Simulation summary

According to HSE06 ΔSCF on r2SCAN+rVV10 geometries, a surface Ga atom (bonded to 3 O; 1.3 Å below the adsorbate-free surface's top heavy atom) beside reacted AlMe2Cl (split into CH3AlCl (on O) and CH3 (on O)) on pristine surface of amorphous InGaZnO$_{4}$ (coverage 0.86 × 10¹⁴ cm⁻²) (remark: its lab check passed, but had no case like this; one small patch, and a learned potential made the glass; its calibration, in a metal, may not carry over; other products may be lower) has a Ga 2p3/2 core ionization energy (relative to the vacuum level of the surface with no adsorbate, calibrated using one experimental peak) of 1123.57 eV.
At the r2SCAN level, a H$_{\mathrm{i}}$-Va$_{\mathrm{Hf}}$ pair in ordered Hf$_{0.5}$Zr$_{0.5}$O$_{2}$ (space group Pc, no. 7) (polar orthorhombic phase, alternating Hf/Zr (001) layers, charge state -1) (remark: such values missed their lab check) shows a defect-induced change in the 1s binding energy of one oxygen atom 2.9 Å from the center of the defect (initial-state model, relative to the perfect crystal) of -0.80 eV, a defect-induced change in the 1s binding energy of one oxygen atom 3.0 Å from the center of the defect (initial-state model, relative to the perfect crystal) of -0.72 eV, a defect-induced change in the 1s binding energy of one oxygen atom 3.7 Å from the center of the defect (initial-state model, relative to the perfect crystal) of -0.17 eV and a defect-induced change in the 1s binding energy of one oxygen atom 3.8 Å from the center of the defect (initial-state model, relative to the perfect crystal) of -0.27 eV.